First-principles data

Cr2TiO4 (Fd-3m) by r2SCAN+U => max. atomic moment 2.64 Bohr magnetons, net magnetization 1.21 T, energy advantage of parallel spin alignment over the best alternative arrangement 22 meV per magnetic atom
monoclinic CuCoC2N2 (Cc, no. 9) by r²SCAN => max. atomic moment 1.75 Bohr magnetons, net magnetization 0.00 T, energy advantage of parallel spin alignment over the best alternative arrangement -10.1 meV per magnetic atom
monoclinic Ti2Ni2Cs4O9 (C2, no. 5) by r2SCAN+U => max. atomic moment 1.82 Bohr magnetons, net magnetization 0.00 T, energy advantage of parallel spin alignment over the best alternative arrangement -223 meV per magnetic atom
tetragonal Co10Mn4TaGe5 (I4/m, no. 87) by r²SCAN => max. atomic moment 3.32 Bohr magnetons, net magnetization 1.13 T, unsigned degree of spin polarisation at E_F 100 %, energy advantage of parallel spin alignment over the best alternative arrangement 126 meV per magnetic atom
triclinic Pb2K3Cl8 (P-1, no. 2) by r2SCAN+rVV10 (remark: the magnetic order is undecided) => max. atomic moment 0.18 Bohr magnetons, net magnetization 0.00 T, energy advantage of parallel spin alignment over the best alternative arrangement -1 meV per magnetic atom
orthorhombic RhFeO4 (Cmmm, no. 65) by r²SCAN => max. atomic moment 1.55 Bohr magnetons, net magnetization 0.00 T, unsigned degree of spin polarisation at E_F 0.0 %, energy advantage of parallel spin alignment over the best alternative arrangement -126 meV per magnetic atom
monoclinic Fe2Li3O5 (C2/m, no. 12) by PBE+U => max. atomic moment 3.74 Bohr magnetons, net magnetization 0.00 T, energy advantage of parallel spin alignment over the best alternative arrangement -55 meV per magnetic atom
monoclinic V3F7 (C2/c, no. 15) by r2SCAN+rVV10 => max. atomic moment 2.06 Bohr magnetons, net magnetization 0.00 T, energy advantage of parallel spin alignment over the best alternative arrangement -13 meV per magnetic atom